{"compound": "Ca2ZnN", "space_group": "Cmcm", "method": "DFT-r2SCAN", "Drude plasma frequency [eV]": 3.21, "root-mean-square Fermi velocity [×10⁵ m/s]": 4.88, "ρ0 × λ [×10⁻¹⁶ Ω m²]": 26.4, "smallest intraband plasma frequency [eV]": 0.58, "maximum plasma frequency [eV]": 4.26, "product of bulk resistivity and mean free path (ρ0λ) along the optimal axis [×10⁻¹⁶ Ω m²]": 17.8}
{"compound": "HgAsS2Br", "space_group": "P21/m", "method": "r2SCAN+rVV10", "distance between the nearest arsenic and sulfur atoms [Å]": 2.23, "distance between the nearest mercury and sulfur atoms [Å]": 2.38, "distance between the nearest mercury and bromine atoms [Å]": 2.50}
{"compound": "LaFe", "space_group": "R-3m", "method": "r2SCAN+rVV10", "resistivity × MFP, worst axis [×10⁻¹⁶ Ω m²]": 39.4}
{"compound": "scheelite-type ErVO₄", "method": "DFT-r2SCAN", "formation energy per atom [eV atom⁻¹]": -3.30}
{"compound": "Y₅IrS₄", "space_group": "I4/mmm", "method": "DFT-HSE06", "calculated E_gap [eV]": 0.00}
{"compound": "Ca₃UZr₂N₆", "space_group": "C2/m", "method": "DFT-r2SCAN", "DOS(EF) (with SOC) [per eV per atom]": 0.27}
{"compound": "CaScPt₂Ga₂", "space_group": "P-3m1", "method": "DFT-r2SCAN", "calcium 3d density of states at the Fermi energy per eV per calcium atom": 0.30, "scandium 3d density of states at the Fermi energy per eV per scandium atom": 0.67, "platinum 5d density of states at the Fermi energy per eV per platinum atom": 0.26, "gallium 4s density of states at the Fermi energy per eV per gallium atom": 0.035, "gallium 4p density of states at the Fermi energy per eV per gallium atom": 0.74}
{"compound": "Y2NiPt4Ga3", "space_group": "P-4m2", "method": "DFT-r2SCAN", "yttrium 4d occupation number per atom": 1.9, "centroid of the occupied Y 4d PDOS (EF = 0) [eV]": -2.91, "nickel 3d occupation number per atom": 8.9, "centroid of the occupied Ni 3d PDOS (EF = 0) [eV]": -1.37, "platinum 5d occupation number per atom": 9.0, "centroid of the occupied Pt 5d PDOS (EF = 0) [eV]": -3.84}
{"compound": "Ba₃Ga₄Al₂", "space_group": "C2/m", "method": "DFT-r2SCAN", "resistivity × MFP, worst axis [×10⁻¹⁶ Ω m²]": 71.4}
{"compound": "La₂RuAu₃Al₄", "space_group": "P-4m2", "method": "DFT-r2SCAN", "Re εr at 633 nm wavelength": -0.29, "imaginary part of the dielectric function at 633 nm": 19}
{"compound": "LaPdGe", "space_group": "I4₁md", "method": "DFT-r2SCAN", "mean La Bader volume [Å^3]": 22.6, "mean Pd Bader volume [Å^3]": 23.9, "mean Ge Bader volume [Å^3]": 23.0}
{"compound": "Pt₃Se₂", "space_group": "R32", "method": "DFT-r2SCAN", "platinum 5d occupation number per atom": 8.9, "centroid of the occupied Pt 5d PDOS (EF = 0) [eV]": -3.44, "selenium 4p occupation number per atom": 4.2, "centroid of the occupied Se 4p PDOS (EF = 0) [eV]": -5.39}
{"compound": "Ni₅GeS₂", "space_group": "I4/mmm", "method": "r2SCAN+rVV10", "bulk modulus K [GPa]": 67}
{"compound": "PbCrReO₆", "space_group": "P312", "method": "r2SCAN+U", "distance between the nearest rhenium and oxygen atoms [Å]": 1.88, "distance between the nearest chromium and oxygen atoms [Å]": 1.97, "distance between the nearest lead and oxygen atoms [Å]": 2.52}
{"compound": "Mn₂Pd₉Te", "space_group": "P4/mmm", "method": "DFT-r2SCAN", "shear modulus G [GPa]": 46.2, "E [GPa]": 126, "ν": 0.37, "D_calc [g/cc]": 10.7, "inverse volume compressibility [GPa]": 156, "AU": 0.59}
{"compound": "NiAgSn₂", "space_group": "P-3m1", "method": "DFT-r2SCAN", "electronic density of states at the Fermi level N(EF) [per eV per atom]": 0.38}